{"formula": "trigonal selenium", "sg": "P3₂21", "xc": "LDA", "remark": "doubtful: it includes the strain energy of another functional's geometry", "E − E(P3121) [meV atom⁻¹]": 0.02}
{"formula": "rutile germanium dioxide", "sg": "P4₂/mnm", "xc": "PBE", "E − E(P3121) [meV atom⁻¹]": 2.25}